OsCr2 (Fd-3m) | r2SCAN | ρ_calc: 13.53 g cm⁻³ | average nearest-neighbor distance: 2.472 angstrom | lattice constant a: 6.611 angstrom | average distance from the Os site to its 16 nearest neighbors: 2.771 angstrom